amorphous In-Zn-O with In:Zn = 1:1, O atom (bonded to 2 In and 2 Zn at 1.97 to 2.25 Å), quenched sample no. 6, free of defects; LAK on r2SCAN geometries (remark: such values missed their lab check; a learned potential made the glass); ¹⁷O quadrupolar coupling constant C_Q -1.36 MHz
standard-density a-SiO2 network prepared by the bond-switch technique, reaction Si-O + H2 → Si-H + H-O of one molecule with one Si-O bond, for one representative 1.62 Å Si–O bond, attacked Si coordinated by 4 O, leaving O by 2 Si, Si–O–Si angle 127°; r2SCAN+rVV10 (remark: not checked against measurements; the glass is a bond-switching model); relative energy ΔE of the reactant complex (free gas + empty glass = 0) -0.02 eV
ordered Hf0.5Zr0.5O2 [#7], substitutional W impurity at the Hf site, polar orthorhombic phase, Hf and Zr in alternate (001) planes, charge -1, spin 3/2, about C1 symmetry, nucleus: Zr with 7 O at 2.05 to 2.24 Å, 3.41 Å from the atom with the most spin; PBEsol on HSE06 geometries (remark: not checked against measurements; the sign means little, as η is near 1); ⁹¹Zr nuclear quadrupole coupling constant (NQCC) -17.2 MHz
amorphous In-Zn-O with In:Zn = 1:5, O atom (bonded to 1 In and 3 Zn; 3.46 Å from the defect) at an O vacancy (charge +2; the missing O was bonded to 4 Zn; nearest metals Zn at 1.7 Å, Zn at 2.4 Å, Zn at 2.7 Å, Zn at 2.9 Å and In at 3.1 Å); LAK on r2SCAN geometries (remark: such values missed their lab check; a learned potential made the glass; includes a lasting rearrangement of the glass); ¹⁷O quadrupolar coupling constant C_Q -2.32 MHz
splitting of surface-bound CH3CH(CH3)NH2 into surface-bound CH3CH(CH3)NH and one hydrogen adatom on the nickel/silicon-terminated (010) face of NiSi (b the shortest axis, c the longest); optB88-vdW//rev-vdW-DF2 (remark: not checked against measurements); reaction energy relative to isolated adsorbed species, without coadsorbate interactions -0.35 eV
the reaction Sc(N(CH3)2)3* → Sc(N(CH3)2)2* + N(CH3)2* on Al/Sc-terminated Al3Sc(111) precovered with 3.4 N(CH3)2 per nm², 2.03 nm² cell; r2SCAN+rVV10//rev-vdW-DF2 (remark: the same calculation in rev-vdW-DF2 missed its lab check on clean surfaces' barriers; the layer rearranges into a higher form than its reference, and a lower one may exist); transition-state energy relative to the gas-phase reactant -0.20 eV; coverage-induced shift of the transition-state energy from its clean-surface value, both relative to the gas phase 1.99 eV
Ru [P63/mmc], randomly placed Mg atoms on Ru sites, 6.2 per 100 lattice sites; DFT (PBEsol); atomic RMSD from ideal lattice sites 0.05 Å; ε₁,max over all cells, relative to the perfect crystal at equal volume, ±2 points 0.4 %
cubic Sc2O3 [Ia-3], interstitial Ca, in the lowest form on its migration path; r2SCAN meta-GGA (remark: not checked against measurements); relaxation volume (charge state +2, electron reservoir at the VBM) 14.1 Å^3; defect relaxation volume in charge state +2 at EF = E_CBM 16.7 Å^3
alpha-gallium oxide, substitutional Be impurity at the Ga site, Δμi = 0 for all elements, relative to the elemental phases; rev-vdW-DF2 with HSE06 band edges (remark: not checked against measurements); ΔHf (EF = E_VBM + Eg/2) 0.16 eV; thermodynamically stable charge state at EF = E_VBM + Eg/2 -1 e
hydroxylated monoclinic HfO2(-111) slab carrying 2.3 bridging and 2.3 terminal OH groups per square nanometer, band of the O-H stretch of OH bonded to two Hf (3 modes per cell) at the reacting site before the step O-H* + O-Hf(OH)3* → (O)2Hf(OH)2* + H2O (earlier: HfCl4 binds at O-H and loses Cl as HCl, then H2O replaces the grafted group's Cl with OH, releasing HCl (three times)), lateral cell size 1.3 nm²; r2SCAN+rVV10 (remark: such values missed their lab check in r2SCAN+rVV10); intensity-weighted ⟨ν̃_harm⟩ 3751 cm^-1; anharmonic wavenumber ν̃_anh (Morse approximation) 3561 cm^-1; harmonic wavenumber ν̃ of the deuterated analogue (D instead of H) 2729 cm^-1
the reaction Al(CH3)Cl2* → Al(CH3)Cl* + Cl* on Al-terminated D023-ZrAl3(110); RPBE//rev-vdW-DF2; reaction barrier measured from the adsorbed reactant 0.12 eV; transition-state energy relative to the gas-phase reactant -0.99 eV
amorphous InGaZnO4 with 6.9 OH/nm², band of the skeletal bend at Si bonded to four O (mixed with the skeletal bend at O bonded to C and Si; rock of CH3 bonded to C; the higher in wavenumber of 2 such; one mode per cell) at the reacting site after the step O-H* + Si(OEt)4 → O-Si(OEt)3* + EtOH, lateral cell size 1.2 nm²; DFT (PBEsol) (remark: such values missed their lab check in r2SCAN+rVV10; one small patch, and a learned potential made the glass; the product may have lower forms); wave number (harmonic) 474 cm^-1
amorphous In-Ga-O with In:Ga = 1:2, O atom (bonded to 2 In and 1 Ga; 3.31 Å from the defect) at interstitial H (charge -1; as a hydroxyl; nearest metals Ga at 2.4 Å, Ga at 2.4 Å, Ga at 2.5 Å, Ga at 2.7 Å and In at 2.9 Å); r2SCAN meta-GGA (remark: not checked against measurements; a learned potential made the glass; metals trap two of the electrons, and in HSE06 such forms are almost never as stable as charge +1; includes a lasting rearrangement of the glass; without the cell's charged background, about 0.2 eV higher per unit of positive charge; with the core hole its sign may differ); initial-state O 1s binding energy relative to the average for oxygen in the defect-free film -0.09 eV; O 1s binding energy shift in the initial-state approximation, relative to the same atom without the defect 0.00 eV
CoAl [Pm-3m], under a constant hydrostatic tension of 2 GPa, in shear on (110) along [001], other stresses relaxed, stress and strain counted from the hydrostatic state; DFT (PBEsol); shear stress based on instantaneous area at a shear strain γ of 1.4% 2.06 GPa; shear stress based on instantaneous area at a shear strain γ of 3.5% 5.09 GPa; shear stress based on instantaneous area at a shear strain γ of 7% 9.82 GPa; shear stress based on instantaneous area at a shear strain γ of 10.5% 14.0 GPa; shear stress based on instantaneous area at a shear strain γ of 14% 17.2 GPa; shear stress based on instantaneous area at a shear strain γ of 17.5% 19.6 GPa
gas-phase dissociative ionization e⁻ + Se(OH)(OtBu) → Se(OtBu) + OH⁺ + 2 e⁻; r2SCAN-D4//ωB97X-D3(BJ) (remark: not checked against measurements); minimum energy thermochemically required for the reaction at 0 K 15.76 eV
amorphous In-Ga-Zn oxide (In:Ga:Zn = 1:3:2), O vacancy holding one H (charge 0; as H on metal; the missing O was bonded to 2 Ga and 1 Zn; nearest metals Ga at 2.0 Å, Zn at 2.0 Å, Ga at 2.1 Å, Ga at 3.4 Å and Zn at 3.9 Å); r2SCAN meta-GGA (remark: not checked against measurements; a learned potential made the glass; this form is never the stable one in HSE06); rms EPR linewidth ΔB_rms (whole pattern, In, Ga and H hyperfine structure) 158.1 mT; standard deviation of the full EPR spectrum due to In, Ga and H hyperfine splittings excluding the largest-contributing nucleus 21.7 mT; PR_spin (fraction of cell, ≈170 atoms) 0.018
diamond-cubic germanium, substitutional Cu, at the measured lattice, charge -2, spin 1/2, about Cs symmetry, nucleus: Ge with 4 Ge at 2.45 to 2.47 Å, 5.95 Å from the atom with the most spin, mean of 2 alike; PBEsol on HSE06 geometries (remark: probably depends on the cell's size; sensitive to the k-mesh); Voronoi spin population of the atom 0.033 electrons
WO2Cl2(ads) → WO2Cl(ads) + Cl(ads) on WSi2(112) (tetragonal, Si termination, O precoverage 12.9 nm⁻²), simulation cell of 1.24 nm² in the surface plane; rev-vdW-DF2 (remark: this method missed its lab check on clean surfaces' barriers; the surface itself rearranges; an adsorbed state may be short-lived; it may split as it lands; may include a further rebuilding of the surface); reaction barrier measured from the adsorbed reactant 1.09 eV
amorphous In-Ga-O with In:Ga = 1:5, O atom (neighbours Ga at 1.88 Å (which has 5 O), Ga at 1.88 Å (4 O), Ga at 2.06 Å (5 O)), no defects, quench #5, broadening = 1 eV, energy calibrated to expt. ZnO peak; LAK with a full core hole on r2SCAN geometries (remark: not checked against measurements; a learned potential made the glass); O K-edge absorption cross section at the 1st of 3 peaks 1.29 Mb; σ_abs at O K-edge peak 2 of 3 0.87 Mb; photoabsorption cross-section σ at the 3rd of 3 O K-edge peaks 0.49 Mb
a free-standing (100) film of 6 cation layers cut from polar orthorhombic (Pca21) Hf0.5Zr0.5O2, polar axis c, Hf and Zr in alternate planes, 1×2 cell, bare, doped with 1 La for Hf and 1 F for O per 51 Å² cell, dopants in the outermost cation layer at the face with the lower vacuum level before doping; r2SCAN+rVV10 (remark: not checked against measurements; the doped film is only metastable); ECN_av(La) 4.0; mean distance from La to its bonded neighbours 2.312 Å; mean La Bader charge 2.20 e; average number of cations coordinated to F 2; mean distance from F to its bonded neighbours 2.290 Å; mean F Bader charge -0.79 e
(100)-oriented Si slab with a 2×1 reconstruction and every dimer atom singly terminated by F, one impact of a neutral 50 eV Ar atom, incident at 75° from the normal, on a line that passes 1.24 Å from F 1.5 Å above the top and 0.74 Å from F 1.5 Å above the top, slab at 0 K, at the moment of the greatest force on the projectile; r2SCAN molecular dynamics (remark: one trajectory, not a mean); net force on the projectile 20.1 eV/Å; distance from the impinging particle to its closest fluorine neighbor 1.67 Å; height of the topmost host atom minus that of the projectile -3.04 Å; instantaneous projectile kinetic energy 42.40 eV
atomic Na on single-layer graphene (isolated adatom); r2SCAN+rVV10 in VASP (remark: this method missed its lab check on barriers); ΔE_hop, easy direction 0.171 eV
an O vacancy with added H and F near the interface of monoclinic HfO2(001) on amorphous SiO2, 0.7 Å into the monoclinic HfO2 from interface 1; HSE06 hybrid DFT (remark: one site in one model; a metastable level; this method missed its lab check); ε(+2/+1) − E_VBM (monoclinic HfO2) 5.09 eV; ε(+1/0) − E_VBM (monoclinic HfO2) 2.18 eV
cubic indium phosphide [#216], Cl(i) migration, path: the lowest for long-range travel, charge -1; DFT (PBEsol) (remark: the same calculation in r2SCAN missed its lab check); migration volume ΔVm = ∂Em/∂P 3.0 Å^3; minimum ∂Em/∂ε_biax over orientations, (001) plane, tensile strain positive -27 meV/%; rate of change of the diffusion barrier with equibiaxial tensile strain in the (001) plane, highest value over orientations -3 meV/%; min. dE_m/dε over orientations (uniaxial stress ∥ [110], tensile ε > 0) -35 meV/%; (∂Em/∂ε)_max over orientations, uniaxial stress along [110], tension positive 26 meV/%